Computed values

When polar orthorhombic (Pca21) ZrO2 with Mg on 3.12% of the cation sites and compensating vacancies on 1.56% of the O sites ((001) film at 0% biaxial strain, one quasi-random Zr31MgO63 cell) is calculated with r2SCAN+rVV10, the mean Born effective charge on Mg atoms is 2.28 e, the mean Born effective charge on Zr atoms is 5.34 e and the mean Born effective charge on O atoms is -2.66 e.
When Mg/Si co-substituted wurtzite Al0.75Sc0.25N with cation-site fractions of 4.17% Mg and 4.17% Si (zero pressure, one Al32Sc12Si2Mg2N48 SQS) is calculated with r2SCAN+rVV10, the average Born effective charge of Mg perpendicular to the c axis is 1.86 e, the average Born effective charge of Mg, ∥ c is 1.95 e, the average Born effective charge of N perpendicular to the c axis is -2.70 e and the average Born effective charge of N, ∥ c is -2.86 e.
When Mg-doped m-HfO2 (P21/c), 6.25 cat% Mg, with 3.12% compensating O vacancies (lattice-matched to the polar phase's (001) plane under +2% biaxial strain, own minimum-energy orientation, cation disorder from a single Hf30Mg2O62 SQS) is calculated with r2SCAN+rVV10, the mean Born effective charge on Mg atoms is 2.24 e, the mean Born effective charge on Hf atoms is 5.06 e and the mean Born effective charge on O atoms is -2.52 e.
We ran r2SCAN+rVV10 on Mg/Ti co-substituted wurtzite Al0.75Sc0.25N with cation-site fractions of 8.33% Mg and 8.33% Ti (zero pressure, one Al28Sc12Ti4Mg4N48 SQS) and found that its average Born effective charge of Mg perpendicular to the c axis is 1.89 e, its average Born effective charge of Mg, ∥ c is 2.06 e, its average Born effective charge of N perpendicular to the c axis is -2.75 e and its average Born effective charge of N, ∥ c is -2.95 e.
When wurtzite Al0.75Sc0.25N with Mg on 8.33% of the cation sites and Si on 8.33% of the cation sites (stress-free, one quasi-random Al28Sc12Si4Mg4N48 cell) is calculated with r2SCAN+rVV10, the average Born effective charge of Mg perpendicular to the c axis is 1.88 e, the average Born effective charge of Mg, ∥ c is 2.00 e, the average Born effective charge of N perpendicular to the c axis is -2.69 e and the average Born effective charge of N, ∥ c is -2.86 e.
We ran r2SCAN+rVV10 on t-HfO2:Mg (P42/nmc) with 9.38% Mg on the cation sublattice and 4.69% charge-compensating V_O on the O sublattice (zero pressure, one Hf29Mg3O61 SQS) (remark: the tetragonal cell is distorted, and is tetragonal only on average; nearer to cubic than to tetragonal) and found that its mean Born effective charge on Mg atoms is 2.28 e, its mean Born effective charge on Hf atoms is 5.17 e and its mean Born effective charge on O atoms is -2.57 e.
We ran r2SCAN+rVV10 on tetragonal (P42/nmc) ZrO2 with Mg on 6.25% of the cation sites and compensating vacancies on 3.12% of the O sites (stress-free, one quasi-random Zr30Mg2O62 cell) and found that its mean Born effective charge on Mg atoms is 2.27 e, its mean Born effective charge on Zr atoms is 5.36 e and its mean Born effective charge on O atoms is -2.67 e.
We ran r2SCAN+rVV10 on Mg-doped m-Hf0.5Zr0.5O2 (P21/c), 3.12 cat% Mg, with 1.56% compensating O vacancies (lattice-matched to the polar phase's (001) plane under -1% biaxial strain, own minimum-energy orientation, cation disorder from a single Zr16Hf15MgO63 SQS) and found that its mean Born effective charge on Mg atoms is 2.26 e, its mean Born effective charge on Hf atoms is 5.15 e, its mean Born effective charge on Zr atoms is 5.23 e and its mean Born effective charge on O atoms is -2.59 e.
When Mg/Zr co-substituted wurtzite Al0.75Sc0.25N with cation-site fractions of 8.33% Mg and 8.33% Zr (zero pressure, one Al28Sc12Zr4Mg4N48 SQS) is calculated with r2SCAN+rVV10, the average Born effective charge of Mg perpendicular to the c axis is 1.89 e, the average Born effective charge of Mg, ∥ c is 2.04 e, the average Born effective charge of N perpendicular to the c axis is -2.77 e and the average Born effective charge of N, ∥ c is -2.97 e.
We ran r2SCAN+rVV10 on Mg-doped m-HfO2 (P21/c), 3.12 cat% Mg, with 1.56% compensating O vacancies (lattice-matched to the polar phase's (001) plane under -3% biaxial strain, own minimum-energy orientation, cation disorder from a single Hf31MgO63 SQS) and found that its mean Born effective charge on Mg atoms is 2.26 e, its mean Born effective charge on Hf atoms is 5.12 e and its mean Born effective charge on O atoms is -2.55 e.
We ran r2SCAN+rVV10 on polar orthorhombic (Pca21) ZrO2 with Mg on 6.25% of the cation sites and compensating vacancies on 3.12% of the O sites ((001) film at +2% biaxial strain, one quasi-random Zr30Mg2O62 cell) and found that its mean Born effective charge on Mg atoms is 2.28 e, its mean Born effective charge on Zr atoms is 5.29 e and its mean Born effective charge on O atoms is -2.63 e.
When wurtzite ZnO with 58.3% Mg on the cation sublattice (zero pressure, one Mg28Zn20O48 SQS) is calculated with r2SCAN+rVV10, the average Born effective charge of Mg perpendicular to the c axis is 1.86 e, the average Born effective charge of Mg, ∥ c is 1.94 e, the average Born effective charge of Zn perpendicular to the c axis is 1.96 e, the average Born effective charge of Zn, ∥ c is 2.00 e, the average Born effective charge of O perpendicular to the c axis is -1.90 e and the average Born effective charge of O, ∥ c is -1.97 e.
We ran r2SCAN+rVV10 on wurtzite ZnO with 66.7% Mg on the cation sublattice ((0001) film, in-plane biaxial strain -3%, a single quasi-random Mg32Zn16O48 configuration) and found that its average Born effective charge of Mg perpendicular to the c axis is 1.85 e, its average Born effective charge of Mg, ∥ c is 1.90 e, its average Born effective charge of Zn perpendicular to the c axis is 1.90 e, its average Born effective charge of Zn, ∥ c is 2.01 e, its average Born effective charge of O perpendicular to the c axis is -1.87 e and its average Born effective charge of O, ∥ c is -1.94 e.
When wurtzite ZnO with 66.7% Mg on the cation sublattice (zero pressure, one Mg32Zn16O48 SQS) is calculated with r2SCAN+rVV10, the average Born effective charge of Mg perpendicular to the c axis is 1.85 e, the average Born effective charge of Mg, ∥ c is 1.93 e, the average Born effective charge of Zn perpendicular to the c axis is 1.95 e, the average Born effective charge of Zn, ∥ c is 1.99 e, the average Born effective charge of O perpendicular to the c axis is -1.88 e and the average Born effective charge of O, ∥ c is -1.95 e.